trigonal Na2AuC6 (space group P-3m1, #164) | DFT (PBE) | magnetic moment per atom: 0.00 μB/atom
rhombohedral CaBi2Te4 (space group R-3m, #166) | r2SCAN+rVV10 | magnetic moment per atom: 0.00 μB/atom